MnGeTeO6 [P312]
functional: r2SCAN+U
u_rms,∥c(Mn, 298 K): 0.078 Å
root mean square atomic displacement (Mn, ⊥ c, 298 K): 0.084 Å
u_rms,∥c(Ge, 298 K): 0.073 Å
root mean square atomic displacement (Ge, ⊥ c, 298 K): 0.057 Å
u_rms,∥c(Te, 298 K): 0.065 Å
root mean square atomic displacement (Te, ⊥ c, 298 K): 0.054 Å

AlMnGe [Pnma]
functional: DFT-r2SCAN
root-mean-square displacement of manganese atoms along a at 298 K: 0.080 Å
rms displacement u_rms of Mn along [010] at T = 298 K: 0.078 Å
u_rms,∥c(Mn, 298 K): 0.076 Å
root-mean-square displacement of aluminum atoms along a at 298 K: 0.093 Å
rms displacement u_rms of Al along [010] at T = 298 K: 0.091 Å
u_rms,∥c(Al, 298 K): 0.083 Å

Sc3As2S [Immm]
functional: DFT-r2SCAN
root-mean-square displacement of sulfur atoms along a at 298 K: 0.076 Å
rms displacement u_rms of S along [010] at T = 298 K: 0.076 Å
u_rms,∥c(S, 298 K): 0.075 Å

NaKS [Pnma]
functional: DFT-r2SCAN
root-mean-square displacement of sulfur atoms along a at 298 K: 0.117 Å
rms displacement u_rms of S along [010] at T = 298 K: 0.112 Å
u_rms,∥c(S, 298 K): 0.122 Å

BeNa2F4 [P2_1/c]
functional: DFT-r2SCAN
root-mean-square displacement of sodium atoms along a at 298 K: 0.117 Å
rms displacement u_rms of Na along [010] at T = 298 K: 0.124 Å
u_rms,∥c(Na, 298 K): 0.124 Å
root-mean-square displacement of beryllium atoms along a at 298 K: 0.108 Å
rms displacement u_rms of Be along [010] at T = 298 K: 0.108 Å
u_rms,∥c(Be, 298 K): 0.110 Å

TiMnLa2S6 [P2_1/c]
functional: DFT-r2SCAN
root-mean-square displacement of lanthanum atoms along a at 298 K: 0.119 Å
rms displacement u_rms of La along [010] at T = 298 K: 0.089 Å
u_rms,∥c(La, 298 K): 0.105 Å
root-mean-square displacement of manganese atoms along a at 298 K: 0.116 Å
rms displacement u_rms of Mn along [010] at T = 298 K: 0.116 Å
u_rms,∥c(Mn, 298 K): 0.102 Å

Sr2AlCO3F5 [P2_1/c]
functional: DFT-r2SCAN
root-mean-square displacement of strontium atoms along a at 298 K: 0.089 Å
rms displacement u_rms of Sr along [010] at T = 298 K: 0.092 Å
u_rms,∥c(Sr, 298 K): 0.087 Å
root-mean-square displacement of aluminum atoms along a at 298 K: 0.079 Å
rms displacement u_rms of Al along [010] at T = 298 K: 0.090 Å
u_rms,∥c(Al, 298 K): 0.073 Å

ZnMgF4 [Pnc2]
functional: DFT-r2SCAN
root-mean-square displacement of fluorine atoms along a at 298 K: 0.092 Å
rms displacement u_rms of F along [010] at T = 298 K: 0.099 Å
u_rms,∥c(F, 298 K): 0.096 Å

Sc2In4O9 [P-3c1]
functional: DFT-r2SCAN
u_rms,∥c(Sc, 298 K): 0.067 Å
root mean square atomic displacement (Sc, ⊥ c, 298 K): 0.065 Å
u_rms,∥c(In, 298 K): 0.067 Å
root mean square atomic displacement (In, ⊥ c, 298 K): 0.062 Å
u_rms,∥c(O, 298 K): 0.079 Å
root mean square atomic displacement (O, ⊥ c, 298 K): 0.073 Å

ZnAg2CaF8 [P-1]
functional: DFT-r2SCAN
root-mean-square displacement of zinc atoms along a at 298 K: 0.109 Å
rms displacement u_rms of Zn along [010] at T = 298 K: 0.109 Å
u_rms,∥c(Zn, 298 K): 0.094 Å
root-mean-square displacement of fluorine atoms along a at 298 K: 0.163 Å
rms displacement u_rms of F along [010] at T = 298 K: 0.162 Å
u_rms,∥c(F, 298 K): 0.121 Å

marcasite FeTe2 [Pnnm]
functional: DFT-r2SCAN
root-mean-square displacement of iron atoms along a at 298 K: 0.061 Å
rms displacement u_rms of Fe along [010] at T = 298 K: 0.060 Å
u_rms,∥c(Fe, 298 K): 0.063 Å
root-mean-square displacement of tellurium atoms along a at 298 K: 0.063 Å
rms displacement u_rms of Te along [010] at T = 298 K: 0.062 Å
u_rms,∥c(Te, 298 K): 0.065 Å

Y4GeO8 [Pnma]
functional: DFT-r2SCAN
root-mean-square displacement of oxygen atoms along a at 298 K: 0.094 Å
rms displacement u_rms of O along [010] at T = 298 K: 0.082 Å
u_rms,∥c(O, 298 K): 0.082 Å

BiCa2F [P2_1/c]
functional: r2SCAN+rVV10
root-mean-square displacement of fluorine atoms along a at 298 K: 0.104 Å
rms displacement u_rms of F along [010] at T = 298 K: 0.101 Å
u_rms,∥c(F, 298 K): 0.106 Å

ν-SmBO3
functional: DFT-r2SCAN
root-mean-square displacement of samarium atoms along a at 298 K: 0.066 Å
rms displacement u_rms of Sm along [010] at T = 298 K: 0.066 Å
u_rms,∥c(Sm, 298 K): 0.063 Å
root-mean-square displacement of boron atoms along a at 298 K: 0.073 Å
rms displacement u_rms of B along [010] at T = 298 K: 0.073 Å
u_rms,∥c(B, 298 K): 0.071 Å

Tl2O [R-3m]
functional: r2SCAN+rVV10
u_rms,∥c(Tl, 298 K): 0.136 Å
root mean square atomic displacement (Tl, ⊥ c, 298 K): 0.125 Å
u_rms,∥c(O, 298 K): 0.167 Å
root mean square atomic displacement (O, ⊥ c, 298 K): 0.135 Å

Rh3FeZn2O8 [R-3m]
functional: r2SCAN+U
u_rms,∥c(Zn, 298 K): 0.075 Å
root mean square atomic displacement (Zn, ⊥ c, 298 K): 0.075 Å
u_rms,∥c(Fe, 298 K): 0.070 Å
root mean square atomic displacement (Fe, ⊥ c, 298 K): 0.074 Å
u_rms,∥c(Rh, 298 K): 0.056 Å
root mean square atomic displacement (Rh, ⊥ c, 298 K): 0.054 Å